Calculated properties

orthorhombic Ga₂S₂Se₂Sr (Cccm, orthorhombic) | r2SCAN+rVV10 | average self-force constant of Sr 62 N/m | average self-force constant of Ga 176 N/m | average self-force constant of Se 126 N/m | average self-force constant of S 130 N/m
rhombohedral As₂Eu₃S₈ (R3̄c, rhombohedral), at a temperature of 300 K | r2SCAN+rVV10 | percentage ratio of third-order to harmonic forces under classical thermal sampling 21 | % of heat-carrying phonon scattering from 4ph processes 20 | tunnelling contribution as a percentage of thermal conductivity 44
MgInCrO4 (P4122) | r2SCAN+U | root-mean-square displacement of Mg along one axis at 0 K 0.049 Å | root-mean-square displacement of In along one axis at 0 K 0.033 Å | root-mean-square displacement of Cr along one axis at 0 K 0.036 Å | root-mean-square displacement of O along one axis at 0 K 0.052 Å
orthorhombic palladium disulfide, holes | r2SCAN + SOC (remark: The undoped crystal's own electrons and holes change the coefficient by 10 μV/K or more up to 10¹⁹ per cm³ at 300 K, up to 10²⁰ at 600 K and up to 10²⁰ at 900 K, and the second set's often at heavier doping and lower temperature too. Those values, of which some even have their sign reversed, hang on the gap, and on giving electrons and holes the same relaxation time. r2SCAN usually makes a gap too narrow. HSE06 gives these bands a gap of 0.86 eV) | S (300 K, doping 1e+18 cm⁻³) -36 uV/K | S (300 K, doping 1e+19 cm⁻³) 89 uV/K | S (300 K, doping 1e+20 cm⁻³) 119 uV/K | S (300 K, doping 1e+21 cm⁻³) 27 uV/K
KCoUSe3 (Cmcm), at 300 K | r2SCAN+rVV10 | a-axis lattice thermal conductivity 3.2 W m⁻¹ K⁻¹ | κph ∥ b 0.69 W m⁻¹ K⁻¹ | lattice thermal conductivity along the c axis 2.6 W m⁻¹ K⁻¹
hexagonal Cs₂Ni₃S₄ (P6₃/mmc, hexagonal) | r2SCAN+rVV10 | maximum phonon frequency 381 cm⁻¹ | average phonon wavenumber 203 cm⁻¹ | equivalent Debye temperature for the first phonon frequency moment 389 K | widest gap in the phonon density of states 21 cm⁻¹ | zero-point energy 37.7 meV atom⁻¹ | cv at 298 K 0.356 J/(g K)
LiGaGe-type lithium zinc antimonide | r²SCAN (remark: without LO-TO splitting) | highest Γ-point phonon frequency 262 cm⁻¹
triclinic Ni₂P₂S₃Se₃ (P1, triclinic), at a temperature of 600 K | r2SCAN+rVV10 | κ_lat 3.3 W m⁻¹ K⁻¹ | kL (no isotope scattering) 3.3 W m⁻¹ K⁻¹ | lattice contribution to the thermal conductivity with 100 nm grains 2.3 W m⁻¹ K⁻¹ | lattice contribution to the thermal diffusivity 1.6 mm²/s | isochoric heat capacity Cv 2.00 MJ/(m³ K) | mode-heat-capacity-weighted average anharmonic linewidth as a percentage of frequency 3.3